| formula | symmetry | case | method | result |
|---|---|---|---|---|
| Ca2AgZn | #123 | - | PBEsol | (ρλ)_ab 10.11 10⁻¹⁶ Ω m²; product of resistivity and electron mean free path along the c direction 9.704 10⁻¹⁶ Ω m²; isotropic Poisson ratio (VRH) 0.285; aggregate compressional wave velocity VP 3.887 km s⁻¹; aggregate shear-wave velocity VS 2.132 km s⁻¹; Debye temperature from elastic constants 245.8 K |
| Ca3AgMg2 | #123 | - | PBEsol | (ρλ)_ab 11.93 10⁻¹⁶ Ω m²; product of resistivity and electron mean free path along the c direction 12.07 10⁻¹⁶ Ω m²; isotropic Poisson ratio (VRH) 0.298; aggregate compressional wave velocity VP 4.223 km s⁻¹; aggregate shear-wave velocity VS 2.265 km s⁻¹; Debye temperature from elastic constants 247.9 K |
| NiRhAl2 | P3m1 | - | r²SCAN | (ρλ)_ab 7.732 10⁻¹⁶ Ω m²; product of resistivity and electron mean free path along the c direction 20.01 10⁻¹⁶ Ω m² |
| LaIr3Cu2 | #191 | - | PBEsol | (ρλ)_ab 15.83 10⁻¹⁶ Ω m²; product of resistivity and electron mean free path along the c direction 12.01 10⁻¹⁶ Ω m²; isotropic Poisson ratio (VRH) 0.317; aggregate compressional wave velocity VP 4.704 km s⁻¹; aggregate shear-wave velocity VS 2.433 km s⁻¹; Debye temperature from elastic constants 319.4 K |
| PtNiSi2 | #99 | - | r²SCAN | (ρλ)_ab 20.84 10⁻¹⁶ Ω m²; product of resistivity and electron mean free path along the c direction 13.89 10⁻¹⁶ Ω m² |
| WIr2In | P4/mmm | - | r²SCAN | (ρλ)_ab 9.205 10⁻¹⁶ Ω m²; product of resistivity and electron mean free path along the c direction 9.193 10⁻¹⁶ Ω m² |
| Hf2V3Pt | #166 | - | PBEsol | (ρλ)_ab 13.01 10⁻¹⁶ Ω m²; product of resistivity and electron mean free path along the c direction 20.94 10⁻¹⁶ Ω m²; isotropic Poisson ratio (VRH) 0.313; aggregate compressional wave velocity VP 4.955 km s⁻¹; aggregate shear-wave velocity VS 2.586 km s⁻¹; Debye temperature from elastic constants 342.5 K |
| TaAl | I41/amd | - | PBEsol | (ρλ)_ab 14.70 10⁻¹⁶ Ω m²; product of resistivity and electron mean free path along the c direction 7.040 10⁻¹⁶ Ω m² |
| Sc2TeSe | #187 | +4.5% uniaxial deformation along [0001] | r²SCAN | (ρλ)_ab 22.59 10⁻¹⁶ Ω m²; product of resistivity and electron mean free path along the c direction 16.18 10⁻¹⁶ Ω m²; E_strained − E_unstrained 12.41 meV per atom; stress along the uniaxial loading direction (positive for tension) 3.747 GPa |
| HfSn2 | #139 | - | r²SCAN | (ρλ)_ab 8.941 10⁻¹⁶ Ω m²; product of resistivity and electron mean free path along the c direction 9.649 10⁻¹⁶ Ω m² |
| gold | - | -3% isotropic strain within the (111) plane | PBEsol | (ρλ)_ab 8.131 10⁻¹⁶ Ω m²; product of resistivity and electron mean free path along the c direction 8.534 10⁻¹⁶ Ω m²; ⟨σ∥⟩ (tension positive) -8.083 GPa |
| InGaTe2 | #123 | - | r²SCAN | (ρλ)_ab 12.14 10⁻¹⁶ Ω m²; product of resistivity and electron mean free path along the c direction 20.02 10⁻¹⁶ Ω m² |
| TaGeSe2 | #187 | - | r²SCAN | (ρλ)_ab 13.05 10⁻¹⁶ Ω m² |
| HfAgZn4 | #123 | - | PBEsol | (ρλ)_ab 9.312 10⁻¹⁶ Ω m²; product of resistivity and electron mean free path along the c direction 21.20 10⁻¹⁶ Ω m²; isotropic Poisson ratio (VRH) 0.297; aggregate compressional wave velocity VP 4.293 km s⁻¹; aggregate shear-wave velocity VS 2.309 km s⁻¹; Debye temperature from elastic constants 308.6 K |
| fcc Ca | Fm-3m | +3% uniaxial strain along [111] | OFR2 | (ρλ)_ab 11.67 10⁻¹⁶ Ω m²; product of resistivity and electron mean free path along the c direction 13.39 10⁻¹⁶ Ω m²; E_strained − E_unstrained 1.998 meV per atom; stress along the uniaxial loading direction (positive for tension) 1.179 GPa |
| CdTaN2 | P4/mmm | - | r²SCAN | (ρλ)_ab 11.56 10⁻¹⁶ Ω m²; product of resistivity and electron mean free path along the c direction 14.95 10⁻¹⁶ Ω m² |
| YRuZn2 | #139 | - | r²SCAN | (ρλ)_ab 13.36 10⁻¹⁶ Ω m²; product of resistivity and electron mean free path along the c direction 16.12 10⁻¹⁶ Ω m² |
| Zr2AlN | #160 | - | PBEsol | (ρλ)_ab 14.95 10⁻¹⁶ Ω m²; product of resistivity and electron mean free path along the c direction 21.27 10⁻¹⁶ Ω m² |
| LaAu2AgAl2 | #164 | - | PBEsol | (ρλ)_ab 10.89 10⁻¹⁶ Ω m²; product of resistivity and electron mean free path along the c direction 21.16 10⁻¹⁶ Ω m²; isotropic Poisson ratio (VRH) 0.315; aggregate compressional wave velocity VP 4.023 km s⁻¹; aggregate shear-wave velocity VS 2.090 km s⁻¹; Debye temperature from elastic constants 256.7 K |
| RuGe | #166 | with the lattice vectors of PtGe | PBEsol | (ρλ)_ab 7.367 10⁻¹⁶ Ω m²; product of resistivity and electron mean free path along the c direction 8.028 10⁻¹⁶ Ω m² |
| ScPdAg | #107 | - | r²SCAN | (ρλ)_ab 13.24 10⁻¹⁶ Ω m²; product of resistivity and electron mean free path along the c direction 10.41 10⁻¹⁶ Ω m² |
| MoVB4 | #191 | - | PBEsol | (ρλ)_ab 7.218 10⁻¹⁶ Ω m²; product of resistivity and electron mean free path along the c direction 5.698 10⁻¹⁶ Ω m²; isotropic Poisson ratio (VRH) 0.230; aggregate compressional wave velocity VP 9.511 km s⁻¹; aggregate shear-wave velocity VS 5.630 km s⁻¹; Debye temperature from elastic constants 923.0 K |
| SrCa | R-3m | on the lattice of BaCa | PBEsol | (ρλ)_ab 18.41 10⁻¹⁶ Ω m²; product of resistivity and electron mean free path along the c direction 18.17 10⁻¹⁶ Ω m² |
| NbCu3 | #123 | - | r²SCAN | (ρλ)_ab 6.921 10⁻¹⁶ Ω m²; product of resistivity and electron mean free path along the c direction 17.22 10⁻¹⁶ Ω m² |